Calculated properties

Compound; Symmetry; System; Theory; Result
Y2O2S; P63/mmc; temperature: 300; r2SCAN; "largest principal value of the r2SCAN BTE lattice thermal conductivity tensor at 300 K 17.23 W/m·K; isotope-pure κph at T = 300 K, averaged over directions (BTE, r2SCAN) 15.43 W/m·K; relative weight of four-phonon processes in the scattering of heat-conducting phonons at 300 K (r2SCAN Boltzmann transport) 3 %; phonon mean free path at which the normalized cumulative κL reaches 0.5 (BTE with r2SCAN, T = 300 K) 46.0 nm"
Li2Zn3Mo4N8; P-3m1; temperature: 300; r2SCAN; "largest principal value of the r2SCAN BTE lattice thermal conductivity tensor at 300 K 17.99 W/m·K; isotope-pure κph at T = 300 K, averaged over directions (BTE, r2SCAN) 13.87 W/m·K; relative weight of four-phonon processes in the scattering of heat-conducting phonons at 300 K (r2SCAN Boltzmann transport) 11 %; phonon mean free path at which the normalized cumulative κL reaches 0.5 (BTE with r2SCAN, T = 300 K) 13.1 nm; lattice contribution to the thermal conductivity along a at 300 K (Boltzmann transport, r2SCAN functional) 17.99 W/m·K; κph(300 K) parallel to b from the Peierls–Boltzmann equation at the r²SCAN level 17.99 W/m·K"
BiScS3; Pnma, No. 62; temperature: 300; r2SCAN; "largest principal value of the r2SCAN BTE lattice thermal conductivity tensor at 300 K 1.25 W/m·K; isotope-pure κph at T = 300 K, averaged over directions (BTE, r2SCAN) 1.22 W/m·K; mean relative phonon linewidth at 300 K (r2SCAN) 5.5 %; relative coherence contribution to the lattice thermal conductivity at 300 K (r2SCAN) 31 %; relative weight of four-phonon processes in the scattering of heat-conducting phonons at 300 K (r2SCAN Boltzmann transport) 18 %; phonon mean free path at which the normalized cumulative κL reaches 0.5 (BTE with r2SCAN, T = 300 K) 2.3 nm"
CdBeF4; I41/a; temperature: 300; r2SCAN; "largest principal value of the r2SCAN BTE lattice thermal conductivity tensor at 300 K 4.03 W/m·K; isotope-pure κph at T = 300 K, averaged over directions (BTE, r2SCAN) 3.59 W/m·K; mean relative phonon linewidth at 300 K (r2SCAN) 2.8 %; relative weight of four-phonon processes in the scattering of heat-conducting phonons at 300 K (r2SCAN Boltzmann transport) 8 %; phonon mean free path at which the normalized cumulative κL reaches 0.5 (BTE with r2SCAN, T = 300 K) 15.4 nm"
beta-Li2TiO3; C2/c; temperature: 300; r2SCAN; "largest principal value of the r2SCAN BTE lattice thermal conductivity tensor at 300 K 3.41 W/m·K; isotope-pure κph at T = 300 K, averaged over directions (BTE, r2SCAN) 3.00 W/m·K; relative weight of four-phonon processes in the scattering of heat-conducting phonons at 300 K (r2SCAN Boltzmann transport) 22 %; phonon mean free path at which the normalized cumulative κL reaches 0.5 (BTE with r2SCAN, T = 300 K) 8.1 nm"
Ba4(O2)Br6; P63mc, No. 186; temperature: 300; r2SCAN+rVV10; "largest principal value of the r2SCAN BTE lattice thermal conductivity tensor at 300 K 0.57 W/m·K; isotope-pure κph at T = 300 K, averaged over directions (BTE, r2SCAN) 0.56 W/m·K; relative weight of four-phonon processes in the scattering of heat-conducting phonons at 300 K (r2SCAN Boltzmann transport) 10 %; phonon mean free path at which the normalized cumulative κL reaches 0.5 (BTE with r2SCAN, T = 300 K) 12.0 nm"
Rb3CuTiS4; C2, No. 5; temperature: 300; r2SCAN; "largest principal value of the r2SCAN BTE lattice thermal conductivity tensor at 300 K 0.75 W/m·K; smallest principal value of the lattice thermal conductivity tensor at 300 K from the Boltzmann transport equation with r²SCAN 0.28 W/m·K; max-to-min anisotropy ratio of the phonon thermal conductivity at 300 K from r²SCAN BTE calculations 2.66; isotope-pure κph at T = 300 K, averaged over directions (BTE, r2SCAN) 0.50 W/m·K; average frequency-normalised phonon linewidth at 300 K (Boltzmann transport, r2SCAN) 5.7 %; wave-like tunneling fraction of the lattice thermal conductivity at 300 K from the Boltzmann transport equation with r2SCAN 23 %"
OsSb2; Pnnm; temperature: 300; r2SCAN; "largest principal value of the r2SCAN BTE lattice thermal conductivity tensor at 300 K 26.90 W/m·K; lattice thermal conductivity along the least conductive direction at 300 K (r2SCAN) 24.57 W/m·K; r2SCAN anisotropy ratio (max/min) of the lattice thermal conductivity κL at 300 K 1.1; isotope-pure κph at T = 300 K, averaged over directions (BTE, r2SCAN) 26.40 W/m·K; mean relative phonon linewidth at 300 K (r2SCAN) 0.3 %; wave-like tunneling fraction of the lattice thermal conductivity at 300 K from the Boltzmann transport equation with r2SCAN 0.0 %"